Computed values

| Compound | Space group | System | Theory | Remark | Result |
|---|---|---|---|---|---|
| Cs2LiInCl6 | P4/mmm | +1.2% uniaxial strain along [110] | DFT-PBEsol | - | mean transverse strain -0.374 % |
| WMoS2Se2 | - | sheet, +3.2% uniaxial strain along a shortest lattice vector | rev-vdW-DF2 | without LO-TO splitting | highest zone-center phonon frequency 397 cm-1 |
| BaSrZr2O6 | Amm2 | - | DFT (LDA) | - | theoretical band gap 3.19 eV |
| rutile tin dioxide | P4_2/mnm | [100], [001] shear strain component = +3.38% | DFT-PBEsol | - | hole mass (harmonic mean over directions) 1.386 m_e; energy relative to the unstrained cell 3.885 meV/atom; shear stress 3.002 GPa |